DFT results

Compound, Space group, System, Theory, Remark, Result, measured
β-Si₃N₄, -, +2.25% uniaxial strain along [0001], PET-OMAD-S+D3(BJ) (machine-learned potential), -, lowest optical phonon at the zone centre (negative if imaginary) 167.7 cm⁻¹, -
HgPtAs2, R3m, -, r2SCAN, -, density of states within about 0.2 eV of the Fermi level 0.494 states/eV per atom; mean Fermi velocity 6.467 10⁵ m/s, -
CdSnO₂, P4/nmm, -, LDA, -, volume 15.3 Å³ per atom, -
ScAl2BN4, P3m1, -, LDA, -, calculated band gap 2.26 eV, -
TiSiC2, P3m1, -, PBE, -, calculated smallest direct gap 1.360 eV, -
SnF₄, I4/mmm, -, LDA, -, calculated smallest direct gap 3.678 eV, -
PbHfO₃, Pm-3m, on the lattice of PbTiO3, GLLB-SC, -, hole mass (harmonic mean over directions) 0.476 m_e, -
LiBiO₃, R-3c, -, mBJ, -, calculated band gap 1.49 eV, LiBiO3 (Pccn): optical gap 1.7 eV (diffuse reflectance)
rhombohedral BiAlO3, R3c, "-3% biaxial strain in the (0001) plane, other dimensions held", HSE06@PBE, -, calculated smallest direct gap 3.934 eV, -
Ga2AlN2Sb, P3m1, -, PET-OMat-S (machine-learned potential), without LO-TO splitting, highest zone-center phonon 629 cm⁻¹, -
V2Al5, P4/mbm, -0.5% biaxial strain in the (001) plane, LAK, -, density of states within about 0.4 eV of the Fermi level 0.498 states/eV per atom, -
Li₄TiO₄, Cmcm, +4.5% shear strain between [001] and [010], PBEsol, doubtful, electron effective mass 3.78 electron masses, -